Calculated properties

At the DFT (PBEsol) level, Ga5N2P2As in Imm2 (uniaxial strain ε = -1% along [010]) shows a strain energy of 0.868 meV per atom and a uniaxial stress (tension positive) of -1.652 GPa. At the DFT (PBEsol) level, Li2CsICl2 in I-42m shows a lowest zone-center optical phonon frequency (negative if imaginary) of 35.40 1/cm, a one-third of the trace of the high-frequency dielectric tensor of 3.017, a long-wavelength refractive index n_∞ averaged over polarisation directions of 1.737 and a birefringence (n_e − n_o) of -0.001. According to HSE06 hybrid DFT, Pb3Hg2ZnTe6 in Cm has a calculated E_gap of 1.2 eV. According to DFT (PBEsol), Ag4InSn2Sb in Pmm2 has a Debye temperature from elastic constants of 142.4 K. At the DFT (PBEsol) level, Sc5Co4Pb in P4/mmm shows an enthalpy of formation of -0.4 eV per atom. At the r²SCAN+D3(BJ) level, Sc2BiSbS6 in Cm shows a calculated E_gap of 1.5 eV. According to DFT (PBEsol), Sr2Ag2MgO2Se2 in I4/mmm has an electron band mass of 0.17 mₑ. At the MACE-MPA-0 (machine-learned potential) level, Ir3Co4Ni in P4mm shows a lowest zone-center optical phonon frequency (negative if imaginary) of 60.99 1/cm. According to HSE06 hybrid DFT, Rb2PbTe2 in Ibam ((001) plane strained biaxially by +1.5%) has a calculated E_gap of 1.9 eV. At the PET-OMat-S (machine-learned potential) level, Ru2Hf2C3 in C2/m shows an enthalpy of formation of -0.4 eV per atom. According to SCAN+rVV10, LaAlSe2 in Cm (at 6 GPa) has an average volume per atom of 23 A^3/atom. According to DFT (PBEsol), Cu2TiSeTe2 in Cmc21 has an average volume per atom of 20 A^3/atom. According to HSE06 hybrid DFT, PtCo3Al4 in Im-3m has a calculated E_gap of 0.0 eV. At the DFT (PBEsol) level, InGa2 in I4/mmm shows an electronic density of states near the Fermi level (within about 0.2 eV) of 0.413 states/eV per atom, an average electron speed at the Fermi level of 13.45 10⁵ m/s, a single-crystal elastic constant C11 of 50.79 GPa, a single-crystal elastic constant C12 of 50.92 GPa, a single-crystal elastic constant C13 of 54.29 GPa and a single-crystal elastic constant C33 of 56.74 GPa. At the r2SCAN meta-GGA level, PdZn in Pmmn shows a crystal density of 9.965 g cm⁻³, an average distance from each atom to its closest neighbor of 2.600 Å, a cell parameter a of 2.820 Å, a lattice constant b of 3.825 Å, a lattice constant c of 5.309 Å and a ⟨d⟩ from the Zn site to its 12 NNs of 2.725 Å. At the DD-r²SCANH level, CsYMnCl6 in P312 shows a calculated E_gap of 7.8 eV. At the DD-r²SCANH level, N3Cl (chlorine azide) in Cmc21 (under 4 GPa) shows a calculated lowest direct bandgap of 4.830 eV. According to r2SCAN meta-GGA, Cs2LiLaI6 in Fm-3m has an average volume per atom of 46 A^3/atom. At the r2SCAN meta-GGA level, Ti3Ta3C4 in P3m1 shows an electronic density of states near the Fermi level (within about 0.2 eV) of 0.621 states/eV per atom. According to r2SCAN meta-GGA, Fe5RhPt2 in P3m1 has an average volume per atom of 14 A^3/atom. According to r2SCAN meta-GGA, TiRuRhTl in F-43m (lattice parameters set to TiRuRhAl values) has an electronic density of states near the Fermi level (within about 0.2 eV) of 0.142 states/eV per atom, a Voigt–Reuss–Hill shear modulus of 119.1 GPa, an isotropic Young's modulus in the Voigt–Reuss–Hill (VRH) scheme of 322.7 GPa, a single-crystal elastic constant C11 of 480.6 GPa, a single-crystal elastic constant C12 of 313.3 GPa and a single-crystal elastic constant C44 of 151.0 GPa. According to DFT-LDA, Ga4N2AsSb in Pmm2 has an enthalpy of formation of -0.1 eV per atom. According to HSE06+BSE, Sr2Sc2O5 in P4/mmm has a refractive index at 589 nm including excitonic effects of 2.070. According to LAK, SrLa2TiO6 in R-3 (lattice parameters set to SrLa2SnO6 values) has a directionally averaged hole effective mass (harmonic mean) of 1.703 mₑ. At the DFT (PBEsol) level, YAlB2O6 in R-3 shows a calculated E_gap of 5.5 eV. According to DFT-LDA, NbPdNi2Si4 in Pm (on the lattice of HfPdNi2Si4) has an electronic density of states near the Fermi level (within about 0.2 eV) of 0.377 states/eV per atom. At the HSE06 hybrid DFT level, Rb2CdSi in Cmcm shows a calculated E_gap of 0.6 eV. According to SevenNet-0 (machine-learned potential), KNaTa2O6 in Amm2 has an enthalpy of formation of -2.7 eV per atom. According to SOGGA, FeNi9Cu2 in P4/mmm has a magnetization M of 0.6 Bohr magnetons per atom. According to PET-OMat-S (machine-learned potential), Zn2Co in C2/m has a Debye temperature from elastic constants of 336.6 K. At the r2SCAN meta-GGA level, RhCo4Ga5 in P4/mmm shows an electronic density of states near the Fermi level (within about 0.2 eV) of 0.404 states/eV per atom, a spin polarization ratio near the Fermi energy of 33.85 % and a largest local spin magnetic moment μ_spin of 0.625 μ_B. According to HSE06 hybrid DFT, CsBrF2 in P63/mmc has a calculated lowest direct bandgap of 4.912 eV, a single-crystal elastic constant C11 of 16.84 GPa, a single-crystal elastic constant C12 of 9.47 GPa, a single-crystal elastic constant C13 of 10.88 GPa, a single-crystal elastic constant C33 of 18.33 GPa and a single-crystal elastic constant C44 of -0.16 GPa.